| formula | space group | system | theory | remark | result |
|---|---|---|---|---|---|
| Zr3CN | R32 | neutral Zr interstitial, 30-atom cell | DFT-PBE | - | density of states within about 0.4 eV of the Fermi level 0.536 states/eV per atom |
| Heusler LuAu₂In | - | neutral Lu antisite on the In site (Lu(In)), 32-atom supercell | LAK | - | density of states within about 0.4 eV of the Fermi level 0.364 states/eV per atom |
| SnPtSe₄ | P-3m1 | neutral Sn antisite on the Se site (Sn(Se)) (next to 3 Sn), 24-atom supercell | r2SCAN+D3(BJ) | - | density of states within about 0.4 eV of the Fermi level 0.208 states/eV per atom |
| TiPt3SSe7 | Pm | neutral Se vacancy (site 6 of 7), 24-atom cell | PBE+D3(BJ) | - | density of states within about 0.4 eV of the Fermi level 0.320 states/eV per atom |
| Zn₂Zr₄NiPdIn₂ | Amm2 | - | SCAN | - | density of states within about 0.4 eV of the Fermi level 0.580 states/eV per atom |
| Ta₂Cr₃NbC₆ | Pmmm | - | rSCAN | - | density of states within about 0.4 eV of the Fermi level 0.422 states/eV per atom; spin polarisation near the Fermi level 12.28 %; largest spin moment on one atom 2.337 μB |
| Zr₃WTiC₅ | R3m | Hf incorporated on the Zr sublattice (Hf(Zr)) (site 3 of 3), 16.7% Hf-doped | rev-vdW-DF2 | - | density of states within about 0.4 eV of the Fermi level 0.246 states/eV per atom |
| SnSi₂Ge₃ | P3m1 | Sb incorporated on the Sn sublattice (Sb(Sn)), 1 out of 4 | DFT-PBE | - | density of states within about 0.4 eV of the Fermi level 0.162 states/eV per atom |
| Ta₂VB₆ | R-3m | Mo incorporated on the vanadium sublattice (Mo(V)), 1 out of 4 | DFT-r2SCAN | - | density of states within about 0.4 eV of the Fermi level 0.387 states/eV per atom |
| Sn₃Si₄ | Cm | neutral vacancy on the Si sublattice (V(Si)) (site 8 of 8), 42-atom supercell | revPBE | - | density of states within about 0.4 eV of the Fermi level 0.180 states/eV per atom |
| fcc In | - | Zn substitutional (Zn(In)), 1 out of 27 | DFT-PBE | - | density of states within about 0.4 eV of the Fermi level 0.478 states/eV per atom |
| Pb₃SiC₂ | - | F incorporated on the C sublattice (F(C)) (4-fold site) in a sheet, 1 out of 8 | DFT-PBEsol | doubtful | density of states within about 0.4 eV of the Fermi level 0.323 states/eV per atom |